InGaS2 [P63mc], Si substituting for Ga, under +1.5% of biaxial strain in the (0001) plane, 12.5% Si by DFT-LDA (remark: doubtful) → M_tot per cell 0.251 μB, maximum atom-resolved spin moment 0.019 μB
TiPN3 [Amm2, orthorhombic], V_P^{0}, 30-atom cell by DFT-LDA → M_tot per cell 0.987 μB, maximum atom-resolved spin moment 0.407 μB
ZrSnS2Se2 [P3m1, trigonal], Ga_Sn, 1 in 4 by AM05 (remark: doubtful) → M_tot per cell 0.015 μB, maximum atom-resolved spin moment 0.004 μB
β-GaS [P63/mmc], neutral Ga vacancy, under +1% of biaxial strain in the (0001) plane, 32-atom cell by vdW-DF2 (remark: doubtful: the moment doesn't fit the electron count, so bands are partly filled on this k-mesh) → M_tot per cell 0.595 μB, maximum atom-resolved spin moment 0.096 μB
Hf3Ti3N4O6 [Cm, monoclinic], V_Hf^{0} (site 1 of 3), 48-atom cell by r²SCAN → M_tot per cell 4 μB, maximum atom-resolved spin moment 1.158 μB
CsKHI [P4mm, tetragonal], S_I, 1 in 8 by optB88-vdW → M_tot per cell 1 μB, maximum atom-resolved spin moment 0.258 μB
In2Ga3N5 [R3m], neutral N vacancy (site 5 of 5), 30-atom cell by DFT-LDA (remark: doubtful) → M_tot per cell 0.075 μB, maximum atom-resolved spin moment 0.009 μB
Zn4Si3GeN8 [P1, triclinic], V_Si^{0} (site 2 of 3), 32-atom cell by DFT-LDA (remark: doubtful: the moment doesn't fit the electron count, so bands are partly filled on this k-mesh) → M_tot per cell 2.877 μB, maximum atom-resolved spin moment 0.665 μB
NaAgF2 [Pm, monoclinic], O_F (site 5 of 6), 16.7% O by GGA-PBEsol → M_tot per cell 1 μB, maximum atom-resolved spin moment 0.447 μB
KAgGeF6 [F-43m, cubic], V_K^{0}, 36-atom cell by MS2 → M_tot per cell 1 μB, maximum atom-resolved spin moment 0.199 μB
BN [P-6m2, hexagonal], V_B^{0} (site 2 of 2), 36-atom cell by rev-vdW-DF2 (remark: doubtful: the moment doesn't fit the electron count, so bands are partly filled on this k-mesh) → M_tot per cell 0.761 μB, maximum atom-resolved spin moment 0.157 μB
CsYO2 [P63/mmc], neutral O vacancy, 32-atom cell by GGA-PBEsol (remark: doubtful) → M_tot per cell 0.341 μB, maximum atom-resolved spin moment 0.037 μB
Sr2CN2Cl2 [C2/m, monoclinic], S_N, 25% S by GGA-PBE → M_tot per cell 1 μB, maximum atom-resolved spin moment 0.390 μB
alpha-NaAlO2, Na_Al^{0}, under +1.2% of biaxial strain in the (0001) plane (on the ordered crystal's own axes), 28-atom cell by PBE+D3(BJ) → M_tot per cell 2 μB, maximum atom-resolved spin moment 0.263 μB
YTiAl2O6 [R3, rhombohedral], Pb_Al (site 1 of 2), 12.5% Pb by r²SCAN (remark: doubtful) → M_tot per cell 3 μB
layered perovskite K2NiF4, K_i^{0}, 28-atom cell by revPBE (remark: doubtful) → M_tot per cell 0.065 μB, maximum atom-resolved spin moment 1.416 μB